Calculated properties

compound	space group	system	method	remark	result
TaNb₃Pt₄Si₄	Pm	-	r²SCAN	-	enthalpy of formation -0.8 eV atom⁻¹
TiTa₅Nb₂	I4/mmm	-	r²SCAN	-	DOS near E_F (about ±0.4 eV) 1.352 states/eV per atom
HfAuAg	P4/nmm	-	rev-vdW-DF2	doubtful: it includes the strain energy of another functional's geometry	enthalpy of formation -0.3 eV atom⁻¹
Na₄LiI₅	Immm	V_I[0] center (site 1 of 3), 50-atom cell	optB88-vdW	-	total spin magnetic moment of the cell 1 μ_B; maximum atom-resolved spin moment 0.154 μ_B
delafossite LaCuO₂	-	Te_Cu center, 25% Te	r²SCAN	-	lattice parameter a 3.870 Å; c-axis lattice parameter 17.37 Å; mean distance between the dopant and its 2 nearest neighbours 2.134 Å; ΔV_atom/V_atom 3.797 %
Ba3Pd2Ge4	-	(110) film, about 8 Å thick (on the ordered crystal's own axes), with Ni for the outermost Pd	HSE	-	theoretical bandgap 0.0 eV
InGaAl₃N₅	Cm	Ge_Al center (site 2 of 3), 1 in 9	vdW-DF2	doubtful: it includes the strain energy of another functional's geometry	energy of substitution 4.7 eV
Mg₃CdZn₄S₈	Cm	Cuᵢ[0] center, 32-atom cell, from the pure elements	SevenNet-0 (machine-learned potential)	-	E_form 1.3 eV
Ti2Ta2Zn	Fmmm	(100) surface, 5.2 Å film	MACE-MPA-0 (machine-learned potential)	-	γ_surf 1.9 J/m^2
RhPdBi₄	P4/mmm	(101) surface plane, 15.4 Å film	HSE12s	doubtful: it includes the strain energy of another functional's geometry	γ_surf 0.6 J/m^2
Cd₄HgZnTe₆	R3	-	HSE	-	theoretical maximum gap around the Fermi energy 1.260 eV; theoretical energy gap between occupied and unoccupied states 1.260 eV
AuCuSn3	P-1	neutral Cu-on-Au antisite, 30-atom cell	r²SCAN	-	DOS near E_F (about ±0.4 eV) 0.407 states/eV per atom